According to LAK on r2SCAN geometries, an O atom (bonded to 3 Ga; 2.86 Å from the defect) at an O vacancy holding one H (charge +1; as H on metal; the missing O was bonded to 2 Ga and 1 Zn; nearest metals Ga at 1.6 Å, Zn at 2.3 Å, Ga at 2.8 Å, Ga at 2.8 Å and Ga at 3.2 Å) in amorphous gallium zinc oxide with an atomic Ga:Zn ratio of 5:1 (remark: such values missed their lab check; a learned potential made the glass) has a ¹⁷O quadrupole coupling C_Q (eQV_zz/h) of 5.70 MHz.
According to LAK on r2SCAN geometries, an O atom (bonded to 1 In and 3 Zn at 1.93 to 2.21 Å) in amorphous In-Ga-Zn-O (In:Ga:Zn = 2:1:3) (undefected host, quenched structure no. 6) (remark: such values missed their lab check; a learned potential made the glass) has a ¹⁷O quadrupole coupling C_Q (eQV_zz/h) of 3.62 MHz.